formula	symmetry	case	functional	remark	result
PdGaSn	No. 216	on the lattice of PdAlSn	r2SCAN meta-GGA	-	average DOS within approximately ±0.2 eV of the Fermi level 0.311 states/eV per atom; mean magnitude of the group velocity on the Fermi surface 11.04 10⁵ m/s
Ti6GeSi	P-6m2	-	LDA (VWN)	-	average DOS within approximately ±0.2 eV of the Fermi level 0.888 states/eV per atom
Mn2Co3Tl	Cmmm	-	AM05	-	average DOS within approximately ±0.2 eV of the Fermi level 1.085 states/eV per atom; electron spin polarization in an energy window around E$_F$ -0.22 %; maximum local spin moment 3.153 μ_B
Ti$_2$HfCN$_2$	No. 44	-	HSE03	-	average DOS within approximately ±0.2 eV of the Fermi level 0.299 states/eV per atom
AgLaCu	No. 129	-	r²SCAN+SOC	-	average DOS within approximately ±0.2 eV of the Fermi level 0.860 states/eV per atom
HfTiNbAu	No. 99	-	r2SCAN meta-GGA	-	average DOS within approximately ±0.2 eV of the Fermi level 0.982 states/eV per atom; mean magnitude of the group velocity on the Fermi surface 3.767 10⁵ m/s
Zr2WTiSi4	Pm	-	r2SCAN meta-GGA	-	average DOS within approximately ±0.2 eV of the Fermi level 0.475 states/eV per atom
HfIr	No. 51	-	r2SCAN meta-GGA	-	average DOS within approximately ±0.2 eV of the Fermi level 0.540 states/eV per atom; mean magnitude of the group velocity on the Fermi surface 5.899 10⁵ m/s
Ta$_2$W$_2$Mo	No. 107	+3% uniaxial strain along [100]	GGA-PBEsol	-	average DOS within approximately ±0.2 eV of the Fermi level 0.501 states/eV per atom; energy relative to the unstrained structure 14.96 meV/atom; stress along the uniaxial loading direction (positive for tension) 9.501 GPa
Au$_2$InSi$_3$	No. 115	-	MS2	-	average DOS within approximately ±0.2 eV of the Fermi level 0.354 states/eV per atom
FeNi$_4$	No. 71	-1.5% biaxial strain in the (100) plane	WC	-	average DOS within approximately ±0.2 eV of the Fermi level 1.181 states/eV per atom; electron spin polarization in an energy window around E$_F$ -72.65 %; maximum local spin moment 2.655 μ_B
Ag$_3$B	No. 182	on the lattice of Pd3B	OFR2	-	average DOS within approximately ±0.2 eV of the Fermi level 0.181 states/eV per atom
SnTe	No. 62	at 3 GPa	rev-vdW-DF2	-	average DOS within approximately ±0.2 eV of the Fermi level 0.070 states/eV per atom
TaTi$_3$C$_4$	No. 65	-	GGA-PBEsol	-	average DOS within approximately ±0.2 eV of the Fermi level 0.239 states/eV per atom; shear modulus (VRH average) 212.7 GPa; E$_{Hill}$ 511.4 GPa; polycrystalline Poisson's ratio ν (Hill average) 0.202; polycrystalline longitudinal sound velocity 8.661 km s⁻¹; isotropic aggregate V$_S$ 5.291 km s⁻¹
Hf$_4$RhIn	No. 123	-	rev-vdW-DF2	-	average DOS within approximately ±0.2 eV of the Fermi level 0.642 states/eV per atom
La2AuZnSi2	P-6m2	-	r2SCAN meta-GGA	-	average DOS within approximately ±0.2 eV of the Fermi level 0.754 states/eV per atom; polarization-averaged intraband plasma energy 2.951 eV; Drude plasma frequency for light polarized in the basal plane 3.528 eV; ⟨ρλ⟩ (orientational average) 19.23 10⁻¹⁶ Ω m²; (ρλ)_ab 13.71 10⁻¹⁶ Ω m²; ρ × λ parallel to the c axis 99.27 10⁻¹⁶ Ω m²
ScCo$_2$BSi	No. 107	-	r²SCAN+rVV10	-	average DOS within approximately ±0.2 eV of the Fermi level 0.358 states/eV per atom
Ta$_5$Ru	No. 12	-	WC	-	average DOS within approximately ±0.2 eV of the Fermi level 0.694 states/eV per atom
In3NAs2	P3m1	+2% biaxial strain in the (10-10) plane, other dimensions held	SCAN	-	average DOS within approximately ±0.2 eV of the Fermi level 0.119 states/eV per atom
WC-type NbN	-	at 7.5 GPa	r²SCAN+rVV10	-	average DOS within approximately ±0.2 eV of the Fermi level 0.092 states/eV per atom
InAlSb$_2$	No. 123	-	r2SCAN meta-GGA	doubtful: it relaxed to a cell whose proportions differ from the given one's by over 8%	average DOS within approximately ±0.2 eV of the Fermi level 0.428 states/eV per atom; mean magnitude of the group velocity on the Fermi surface 9.667 10⁵ m/s; polarization-averaged intraband plasma energy 7.581 eV; Drude plasma frequency for light polarized in the basal plane 8.226 eV; free-carrier plasma energy in the c direction 6.091 eV; ⟨ρλ⟩ (orientational average) 10.23 10⁻¹⁶ Ω m²
RhPt$_2$Ga$_2$	No. 164	-	HSE06 hybrid DFT	-	average DOS within approximately ±0.2 eV of the Fermi level 0.159 states/eV per atom; shear modulus (VRH average) 70.27 GPa; E$_{Hill}$ 187.2 GPa; elastic stiffness constant C$_{11}$ 282.7 GPa; elastic stiffness constant C$_{12}$ 138.2 GPa; elastic stiffness constant C$_{13}$ 135.8 GPa
SrFeRhP$_2$	No. 119	-	LAK	-	average DOS within approximately ±0.2 eV of the Fermi level 0.343 states/eV per atom
WAg$_2$Cu	No. 139	on the lattice of WRh2Cu	r²SCAN+SOC	-	average DOS within approximately ±0.2 eV of the Fermi level 0.679 states/eV per atom; mean magnitude of the group velocity on the Fermi surface 2.912 10⁵ m/s
In4PSb3	R3m	-	HSE06 hybrid DFT	-	average DOS within approximately ±0.2 eV of the Fermi level 0.028 states/eV per atom; shear modulus (VRH average) 24.84 GPa; E$_{Hill}$ 63.59 GPa; elastic stiffness constant C$_{11}$ 84.60 GPa; elastic stiffness constant C$_{12}$ 31.40 GPa; elastic stiffness constant C$_{13}$ 26.94 GPa
Ra$_2$Fe$_4$AsP$_3$	No. 38	-	DFT-LDA	-	average DOS within approximately ±0.2 eV of the Fermi level 0.509 states/eV per atom
Ti2InS	R3m	-	r²SCAN+SOC	-	average DOS within approximately ±0.2 eV of the Fermi level 0.797 states/eV per atom; mean magnitude of the group velocity on the Fermi surface 2.602 10⁵ m/s
Nb$_3$Au$_2$	No. 139	+3% uniaxial strain along [100], other dimensions held	GGA-PBEsol	-	average DOS within approximately ±0.2 eV of the Fermi level 0.682 states/eV per atom; energy relative to the unstrained structure 11.94 meV/atom; stress along the uniaxial loading direction (positive for tension) 7.104 GPa
CoSi	No. 62	-	GGA-PBEsol	-	average DOS within approximately ±0.2 eV of the Fermi level 0.594 states/eV per atom
Ti$_3$Mo$_4$	No. 166	-	r2SCAN meta-GGA	-	average DOS within approximately ±0.2 eV of the Fermi level 1.158 states/eV per atom
RhPt	No. 59	-	WC	-	average DOS within approximately ±0.2 eV of the Fermi level 1.692 states/eV per atom; mean magnitude of the group velocity on the Fermi surface 3.263 10⁵ m/s
TiTaCSe$_2$	No. 156	-	BEEF-vdW	-	average DOS within approximately ±0.2 eV of the Fermi level 0.408 states/eV per atom; shear modulus (VRH average) 25.76 GPa; E$_{Hill}$ 63.17 GPa; elastic stiffness constant C$_{11}$ 208.0 GPa; elastic stiffness constant C$_{12}$ 51.50 GPa; elastic stiffness constant C$_{13}$ 1.88 GPa